DFT results

MnCo (space group P4/mmm) was studied in PBE+rVV10L, where its magnetic moment per atom equals 0.00 μ_B/atom.
Within GGA-PBE, Ga2AlPAs2 (space group I-4m2) (+3% biaxial strain in the (001) plane) is found to have a ΔE vs. the undeformed cell of 13.34 meV atom⁻¹ and an average in-plane normal stress (+ tensile, − compressive) of 3.098 GPa.